Computed values

Q: What does PBE give for Ti3SiC4 (space group P-43m, #215) (remark: doubtful: it includes the strain energy of another functional's geometry)?
A: The formation energy from the elements is -0.09 eV atom⁻¹.

Q: What does PBEsol give for LaIr5 (space group P6/mmm, #191)?
A: The formation energy from the elements is -0.22 eV atom⁻¹.

Task: estimate the PET-OMAD-S (machine-learned potential) result for a sheet of ReSSe.
Answer: formation energy from the elements -0.36 eV atom⁻¹

Q: What does PET-OMAD-S (machine-learned potential) give for Pt2InP (space group Pmn21, #31)?
A: The formation energy from the elements is -0.47 eV atom⁻¹.

Q: What does MACE-MPA-0 (machine-learned potential) give for Y5Al3O12 (space group P-1, #2)?
A: The formation energy from the elements is -3.44 eV atom⁻¹.

Q: What does PBE give for MgBa6Sc (space group P-6m2, #187)?
A: The formation energy from the elements is 0.17 eV atom⁻¹.

Task: estimate the PBEsol result for InGaAl2Sb4 (space group P3m1).
Answer: formation energy from the elements -0.08 eV atom⁻¹

Q: What does r2SCAN give for In3Ga4P2As5 (space group R3m, #160)?
A: The formation energy from the elements is -0.40 eV atom⁻¹.

Q: What does WC give for Pb4SnSe5 (space group I4/mmm) (remark: doubtful: it includes the strain energy of another functional's geometry)?
A: The formation energy from the elements is -0.58 eV atom⁻¹.

Q: What does PBEsol give for La3Si7 (space group Cmmm, #65)?
A: The formation energy from the elements is -0.38 eV atom⁻¹.

Task: estimate the LDA result for ScBi2SbS6 (space group R3m, #160).
Answer: formation energy from the elements -0.78 eV atom⁻¹

Q: What does PBEsol give for AuInSn (space group Amm2, #38)?
A: The formation energy from the elements is -0.23 eV atom⁻¹.

Q: What does SevenNet-l3i5 (machine-learned potential) give for WMoSi2C4 (space group P3m1, #156) (P3m1 order with 10% unlike pairs)?
A: The formation energy from the elements is 0.16 eV atom⁻¹.

Q: What does LAK give for Pt2Re2SeTe7 (space group P3m1, #156) (remark: doubtful: it includes the strain energy of another functional's geometry)?
A: The formation energy from the elements is 0.07 eV atom⁻¹.

Q: What does PBE give for Co5Ga3GeSi (space group Cmcm)?
A: The formation energy from the elements is -0.26 eV atom⁻¹.

Q: What does SevenNet-0+D3(BJ) (machine-learned potential) give for gamma-H2CdO2?
A: The formation energy from the elements is -1.14 eV atom⁻¹.
When H2CdO2 (hexagonal, P-3m1) is measured, the formation enthalpy is -560.7 kJ/mol (298 K).